First-principles data

DFT-PBEsol predicts that Mg4La4N4SO3 in Cm has an E_form of -1.75 eV atom⁻¹.
MACE-MPA-0 (machine-learned potential) gives Mg2YCu2Ge2 in R-3m an E_form of -0.40 eV atom⁻¹.
DFT-r2SCAN predicts that Li2PbGeCl6 in R3 has an E_form of -1.49 eV atom⁻¹.
DFT-PBEsol gives RbAgInCl6 in C2 an E_form of -1.11 eV atom⁻¹.
PET-OMat-S (machine-learned potential) predicts that BaWN3 in C2/m has an E_form of -0.69 eV atom⁻¹.
DFT-PBEsol gives Zr8Sn2C4SbAs in Imm2 an E_form of -0.92 eV atom⁻¹.
DFT-PBEsol gives Pt8Te in I4/mmm an E_form of 0.01 eV atom⁻¹.
r2SCAN-L predicts that K2FeRuS6 in R3m has an E_form of -0.65 eV atom⁻¹.